## Pd7SbP2 (space group I4/mmm, No. 139)
r2SCAN results
mean net atomic charge of Pd from Bader analysis: -0.08 e
mean net atomic charge of Sb from Bader analysis: 0.51 e
mean net atomic charge of P from Bader analysis: 0.01 e

## MgZrCl6 (space group P-31c, No. 163)
r²SCAN+rVV10 results
avg. Bader vol. (Mg): 5.4 Å³
avg. Bader vol. (Zr): 11.6 Å³
avg. Bader vol. (Cl): 30.9 Å³

## Ga5Al (space group Cmmm)
r2SCAN results
Ga 4s orbital occupancy per atom: 1.2
Ga 4s-band center vs. E_F (occupied states): -5.30 eV
Ga 4p orbital occupancy per atom: 1.8
Ga 4p-band center vs. E_F (occupied states): -4.50 eV
Al 3p orbital occupancy per atom: 1.8
Al 3p-band center vs. E_F (occupied states): -4.75 eV

## SrRhAs2 (space group Cmcm, No. 63)
r2SCAN results
interband ε_2 at 0.5 eV: 48
interband ε_2 at 0.75 eV: 29
interband ε_2 at 1 eV: 22
interband ε_2 at 1.25 eV: 17
interband ε_2 at 1.5 eV: 13
interband ε_2 at 2 eV: 11